* In₂NZr₆ in P4/mmm, no. 123, ε_[110] = -1%, uniaxial: r²SCAN average transverse strain 0.373 %
* BaIn₂ in P6/mmm, no. 191: GGA-PBEsol (remark: doubtful) lattice constant c 4.265 Å
* Co₅Fe₂Ni in I4/mmm, no. 139: r²SCAN near-Fermi-level density of states (DOS, window half-width ≈ 0.2 eV) 0.554 states/eV per atom, spin polarisation of the electronic states near the Fermi level -57.76 %, maximum spin magnetic moment on a single atom 2.899 Bohr magnetons, element-resolved orbital moment for the most magnetic element 0.049 Bohr magnetons
* YAuPb in P63/mmc, on the lattice of YCuPb: rev-vdW-DF2 near-Fermi-level density of states (DOS, window half-width ≈ 0.2 eV) 0.484 states/eV per atom
* Ag₂AsF₅O in Imm2, no. 44, +1% (001) biaxial strain: r²SCAN V/N 17.1 A^3/atom
* Hg2Zn2S3Se in R3m: GGA-PBEsol V/N 23.1 A^3/atom
* Ba2CuPd3Zn4 in C222: HSE12s V/N 21.8 A^3/atom
* MgTe₇Zn₆ in R3m, no. 160, +1.5% (11-20) biaxial strain: GGA-PBEsol theoretical direct gap Eg,dir 1.066 eV